DFT results

r2SCAN run on Ba3Mg4Zn2Sb6 [P31m, #157], -0.8% uniaxial strain parallel to [11-20] finished: electron band mass = 0.32 mₑ
r2SCAN run on Cd4SnO5 [I4, #79] finished: electron band mass = 0.74 mₑ
r2SCAN+D4 run on C8H10N14O4 [P-1, #2], (001)-plane biaxial strain: +2% (remark: doubtful) finished: electron band mass = 4.18 mₑ
SCAN run on GeTiO3 [P4mm, #99], at p = 12 GPa (remark: doubtful) finished: electron band mass = 0.98 mₑ
rVV10 run on Si3H10Cl2N2O4 [P-1, #2] (remark: doubtful) finished: electron band mass = 1.60 mₑ
PBEsol run on defect chalcopyrite cadmium aluminum selenide finished: electron band mass = 0.18 mₑ
LDA run on SrZn2O3 [Immm, #71] finished: electron band mass = 0.27 mₑ
PBEsol run on ordered Ga0.4Al0.6As0.2Sb0.8 [Cm, #8] finished: electron band mass = 0.05 mₑ
PBEsol+SOC run on cesium hexachloroplutonate(IV) (Cs2PuCl6) [P-3m1, #164] (remark: doubtful: the gap is so narrow that the bands may be inverted) finished: electron band mass = 5.73 mₑ
r2SCAN run on ordered Na0.5Li0.5In0.5Ga0.5S2 [C2, #5] finished: electron band mass = 0.33 mₑ
HSE06 run on YZnAsO [P4/nmm, #129] finished: electron band mass = 0.29 mₑ
r2SCAN run on Hg4P6N12S [I-43m] finished: electron band mass = 0.67 mₑ
r2SCAN+D3(BJ) run on Al3InS4F4 [P3m1] finished: electron band mass = 0.35 mₑ
LDA run on fcc argon [Fm-3m, #225], at p = 3 GPa finished: electron band mass = 0.45 mₑ; vs observed: Ar (solid, Fm-3m) at ambient pressure: electron mass 0.45 m_e (from Wannier series of methyl iodide impurity, impurity absorption spectra)
PBEsol run on GaAl2As3 [P3m1, #156], (0001)-plane biaxial strain: +2.4% finished: electron band mass = 0.06 mₑ
TASK run on Mg3VO4 [Cmmm, #65] (remark: doubtful) finished: electron band mass = 1.69 mₑ
MGGAC run on C4Se6 [P21/c, #14] (remark: doubtful) finished: electron band mass = 1.57 mₑ
LDA run on WOBr4 [I4] (remark: doubtful) finished: electron band mass = 0.57 mₑ
PBEsol run on Zn2Ti2SnO8 [C2/m, #12] finished: electron band mass = 0.88 mₑ
r2SCAN run on BeMg3SeTe3 [Amm2, #38] finished: electron band mass = 0.29 mₑ
vdW-DF-cx run on In2ZrCl6 [P-31m, #162] (remark: doubtful) finished: electron band mass = 1.90 mₑ
r2SCAN+D3(BJ) run on In2S2Se [R-3m, #166] finished: electron band mass = 0.25 mₑ
r2SCAN+D3(BJ) run on Ga3AlTeSe3 [P3m1], at 4 GPa finished: electron band mass = 0.40 mₑ
rev-vdW-DF2 run on NaGaSe2 [Ibam, #72] finished: electron band mass = 0.33 mₑ